Computed values

According to DFT (PBEsol), ScCo₄Sb₂(100) surface (P4₂/mnm, #136) (t_film = 7.3 Å) has a net spin moment of 0.83 μB/atom.